According to HSE06 on r²SCAN geometries, a Ga atom (bonded to 4 O at 1.81 to 1.86 Å) in non-crystalline In–Ga–Zn oxide with [In]:[Ga]:[Zn] = 2:1:2 (defect-free quenched configuration #5) (remark: such values missed their lab check; a learned potential made the glass) has a quadrupole coupling C_Q of ⁷¹Ga of -11.7 MHz.
According to HSE06 on r²SCAN geometries, an O atom (bonded to 1 In, 2 Ga and 1 Zn at 1.97 to 2.23 Å) in amorphous In-Ga-Zn oxide (In:Ga:Zn = 1:4:1) (defect-free, quenched sample 3) (remark: such values missed their lab check; a learned potential made the glass) has a quadrupole coupling C_Q of ¹⁷O of 1.75 MHz.
According to r²SCAN+rVV10, wz-GaN:Ca,Sn with 4.17% Ca and 4.17% Sn as percentages of all cation sites (σ = 0, single SQS configuration, Ga₄₄Ca₂Sn₂N₄₈) has a mean Born effective charge of Ga (perpendicular to c) of 2.65 e, a mean Born effective charge of Ga (along c) of 2.78 e, a mean Born effective charge of Ca (perpendicular to c) of 2.15 e, a mean Born effective charge of Ca (along c) of 2.28 e, a mean Born effective charge of Sn (perpendicular to c) of 3.24 e and a mean Born effective charge of Sn (along c) of 3.46 e.
According to RPBE//r²SCAN+rVV10, the reaction O-H* + SiH(NMe2)3 → O-SiH(NMe2)2* + HNMe2 (first ligand exchange) on hydroxylated monoclinic HfO₂ (-111) with terminal and bridging OH densities of 2.3 and 2.3 nm⁻² respectively (computational cell spanning 1.31 nm^2) (remark: r2SCAN+rVV10 missed its lab check on barriers; a higher saddle may lie on the way; other bonds change too; the by-product is still bonded) has a reverse barrier (largest rise from a minimum to a saddle) of 0.17 eV.
According to HSE06 ΔSCF on r²SCAN+rVV10 geometries, an N atom (in C7H11HfN; bonded to 2 C and Hf; accepting 2 H bonds from O) of the adsorbed product of the step O-H* + O-Hf(C5H5)(NMe2)2* → (O)2Hf(C5H5)(NMe2)* + HNMe2 (earlier: HfCp(NMe2)3 binds at O-H and loses NMe2 as HNMe2) on La₂O₃(0001) (hexagonal, hydroxylated, 10.0 OH/nm²) (coverage 0.83 × 10¹⁴ cm⁻²) (remark: not checked against measurements; one of several forms of this termination; the surface is metastable, as it has a lower form; the product may have lower forms; a little less sure, as it converged slowly) has a core-level N 1s binding-energy shift (relative to N bonded to 2 C and Hf in gaseous HfCp(NMe2)3, a mean over 3 such atoms) of -0.86 eV.
According to DD-PBE0, Cl at an interstitial site in amorphous InGaZnO₄ formed by cooling at 270 K/ps (site where it sits as a chloride ion in charge state -1, Cl bonded to two In atoms at 2.53 and 2.71 Å, EF at the CBM, relative to ½Cl₂) (remark: a learned potential made the glass; not checked against measurements; one site in one model) has a formation energy (charge -1) of -2.22 eV.
At the HSE level, the complex formed by S incorporated on the O sublattice and H at an interstitial site in alpha-quartz SiO₂ (spin-polarized, total moment 1 μB at charge state 0 and 0 μB at charge state -1, not the lowest-energy structure but a metastable one at charge state -1) (remark: one charge is never the lowest (negative U); one vibration describes it poorly; such values missed their lab check) shows a Huang Rhys factor (charge 0, from the geometry of charge -1) of 61, an effective phonon energy (charge 0, along the 0/-1 configuration coordinate) of 34 meV, a Huang Rhys factor (charge -1, from the geometry of charge 0) of 37, an effective phonon energy (charge -1, along the 0/-1 configuration coordinate) of 71 meV and an emission width at 0 K (hole capture at charge -1) of 0.67 eV.
At the LAK on r²SCAN geometries level, a Zn atom (bonded to 4 O; 3.58 Å from the defect) at an O vacancy (charge +2; the missing O was bonded to 2 In and 2 Zn; nearest metals Zn at 2.1 Å, In at 2.2 Å, In at 2.6 Å, Zn at 2.8 Å and Zn at 3.1 Å) in amorphous In-Ga-Zn oxide (In:Ga:Zn = 5:1:6) (remark: such values missed their lab check; a learned potential made the glass) shows a quadrupole coupling C_Q of ⁶⁷Zn of 16.7 MHz.
At the HSE06 on r²SCAN geometries level, an H atom (neighbours Ga at 1.61 Å (which has 3 O), In at 2.07 Å (4 O); nearest O at 2.46 and 2.53 Å) at an O vacancy holding one H (charge 0; as H on metal; the missing O was bonded to 2 In and 2 Ga; nearest metals In at 1.8 Å, Ga at 2.1 Å, In at 2.5 Å, Ga at 2.9 Å and In at 3.0 Å) in amorphous In-Ga oxide (In:Ga = 2:1) (remark: not checked against measurements; a learned potential made the glass; it may ionize in a larger cell; this form is never the stable one in HSE06) shows an isotropic ¹H hyperfine coupling of 101 MHz, a principal ¹H hyperfine value (smallest in size) of 94.0 MHz, a principal ¹H hyperfine value (middle in size) of 97.0 MHz and a principal ¹H hyperfine value (largest in size) of 112 MHz.
At the PBEsol + non-self-consistent spin-orbit coupling on rescaled r²SCAN geometries level, a free-standing (100) slab, 0.73 nm thick, of PtAl [P2₁3] (thickness: 6 atomic layers, both terminations: Al/Pt, cut 0.92 Å above the next Al/Pt layer, top-face adsorbate: N (ordered, 4.2 atoms/nm²), T: 300 K, current: in-plane <100> axis of lower conductance) (remark: not checked against measurements) shows a ballistic conductance per width of 2.96 G₀/nm, a ballistic conductance per cross-sectional area of 0.315 ×10¹⁵ S/m², a ratio to the bulk's ballistic conductance per area of 1.59, a ratio to the bulk's conductivity (at the same constant relaxation time) of 1.07 and a ratio to the clean film's ballistic conductance (along the same crystal direction) of 0.723.
At the HSE level, polar orthorhombic (Pca21) Hf0.5Zr0.5O2 with Eu on 12.5% of the cation sites and compensating vacancies on 3.12% of the O sites (stress-free, one quasi-random Hf14Zr14Eu4O62 cell) (remark: not checked against measurements; 4f levels left out) shows a calculated band gap (counting any defect levels) of 5.30 eV.
At the r²SCAN+rVV10 level, a short-circuited Mo(110)/HfO₂(001)/Mo(110) capacitor with a polar Pca2_1 film (8 cation planes thick, bcc Mo strained to fit the film, abrupt single-domain model, polarization counted from cubic fluorite, with 1/2 O added and 1/2 H added for each outermost cation at its top interface, polarized away from the top interface) (remark: not checked against measurements) shows a shift of the top interface's electron barrier from the stoichiometric interface's of 0.02 eV.
At the r²SCAN level, intergranular diffusion of B along the Σ13 (431)[-111] symmetric tilt grain boundary of bcc W (remark: this method missed its lab check) shows an energy of the substitutional B above the most stable state of B there of 1.77 eV and an energy of the interstitial B above the most stable state of B there of 0.00 eV.
According to r²SCAN+rVV10, the reaction SiH2Cl2(g) + Cl* → H* + SiHCl3(g) (exchange with a surface group; the two bonds swap partners) at a surface Sn atom next to Ge on Ge(001)-(2×1):Cl (2.56 nm² simulation cell) (remark: not checked against measurements) has an activation barrier (from the adsorbed state) of 1.22 eV, a transition-state energy (relative to the separated reactants) of 0.94 eV, a reverse barrier (from the adsorbed products) of 1.41 eV and an overall barrier (largest rise from any state to a later one, desorption included) of 1.22 eV.
According to DD-PBE0 on HSE06 geometries, vanadium at an interstitial site in alpha-Ge (at the measured lattice, charge +1, spin 2, about Td symmetry, nucleus: V with 10 Ge at 2.57 to 2.87 Å, part of the defect and with the most spin) (remark: not checked against measurements; a mean over unlike nuclei or directions) has a quadrupole coupling eQVzz/h of ⁵¹V of 0.00 MHz.
At the ωB97X-D3(BJ) level, the gas-phase reaction Mo(CO)5 + B(OH)(OSiH3)2 → MoH(OB(OSiH3)2)(CO)5 (second reactant: a molecular model of boron's hydroxyl; surface modeled: silica) (remark: the path may end in a higher isomer of the product) shows a H-O distance (broken bond, in the product) of 3.65 Å, a H-O Mayer bond order (broken bond, in the product) of 0.00 and a Mo-H Mayer bond order (new bond in the product) of 0.70.
At the HSE06 at r²SCAN's lattice level, O on C's site next to Sn on C's site in C [Fd-3m] (charge -1, C1 symmetry, local vibrational mode: the only one, mainly a stretch of C-O) shows a harmonic wavenumber of 1535 cm-1.
At the ωB97M-V/SMD//B3LYP-D4 level, the aqueous cleavage of the Si-O bond of SiH(CH3)2-OSiH3 (a cluster model of a silylated oxide or low-k film) by H3PO4 (3 further explicit waters, etchant at 1 mol/L, direct path with no adduct) (remark: this method missed its lab check) shows a gas-phase electronic part of the Gibbs energy barrier at 25 °C of -13.0 kJ/mol, a continuum solvation part of the Gibbs energy barrier at 25 °C of 49.7 kJ/mol, a zero-point part of the Gibbs energy barrier at 25 °C of -1.2 kJ/mol, a thermal enthalpy part of the Gibbs energy barrier at 25 °C of 0.9 kJ/mol and an entropic (-TΔS) part of the Gibbs energy barrier at 25 °C of 52.4 kJ/mol.
According to r²SCAN with HSE06 band edges + a polaron self-interaction correction, Ag incorporated on the Zn sublattice in zinc blende ZnS (remark: less sure for a partly filled d or f shell; may be too deep; the host's gap may be too narrow; this method missed its lab check) has a transition level above valence band (0/-1) of 0.98 eV and a transition level below conduction band (0/-1) of 2.39 eV. When ZnS (phase not stated) is measured, the defect level above the valence band is 720 meV, or 0.72 eV (for Ag, acceptor).
According to ωB97X-D3(BJ), the gas-phase ligand exchange Cu(P(CH3)3)Cp + AlCl3 → Cu(P(CH3)3)Cl + AlCpCl2 has a Cu-Cl distance (new bond in the first product) of 2.11 Å, a Cu-Cl Mayer bond order (new bond in the first product) of 0.97, a Hirshfeld charge on the Cu in the first product of 0.21 e, a Al-C distance (new bond in the second product) of 2.19 Å, a Al-C Mayer bond order (new bond in the second product) of 2.18 and a Hirshfeld charge on the Al in the second product of 0.46 e.
At the B2GP-PLYP-D3(BJ)//ωB97X-D3(BJ) level, the gas-phase dissociative ionization e⁻ + Pd(NH2)(hfac) → Pd(hfac)⁺ + NH2 + 2 e⁻ (hfac: hexafluoroacetylacetonato) (remark: not checked against measurements) shows a thermochemical threshold energy at 0 K of 10.91 eV.
At the harmonic transition-state theory on r²SCAN+rVV10//rev-vdW-DF2 level, the reaction Al(hfac)Cl* → AlCl* + hfac* on Al/Cu-terminated θ-CuAl2(101) (hfac: hexafluoroacetylacetonate) (remark: the same calculation in rev-vdW-DF2 missed its lab check on barriers; the saddle has no imaginary mode on a rigid slab) shows a log10 of the forward rate constant in s⁻¹ (200 °C) of -2.7, a log10 of the forward rate constant in s⁻¹ (300 °C) of 0.2 and a log10 of the forward rate constant in s⁻¹ (400 °C) of 2.2.
According to r²SCAN, the complex formed by Li incorporated on the Zn sublattice and Na incorporated on the Zn sublattice in wurtzite ZnO [P6₃mc] (lowest formation energy configuration for each q) (remark: the pair may not be bound; not checked against measurements) has a relaxation volume (charge -2, Fermi level at the valence band top) of 0.8 Å³, a relaxation volume (charge -2, Fermi level at the conduction band bottom) of -2.5 Å³, a slope of the formation energy with tensile biaxial strain in the (001) plane (charge -2, Fermi level at the valence band top) of -13 meV/% and a slope of the formation energy with tensile strain under uniaxial stress along [100] (charge -2, Fermi level at the valence band top) of -3 meV/%.
At the r²SCAN+rVV10 level, a shorted capacitor of tetragonal (P4mm) PbTiO3 (001) between RuO2-ended SrRuO3(001) electrodes (17 cation planes thick, ending in PbO, cubic perovskite SrRuO3 strained to fit the film, abrupt single-domain model, with La in place of all the outermost cations at its top interface, polarized away from the top interface) (remark: not checked against measurements; carriers spilled into the film in r2SCAN+rVV10, so barriers and fields reflect a pinned band edge, not the interface) shows an out-of-plane zero-field polarization of the structure in the film's middle of 79.7 μC/cm².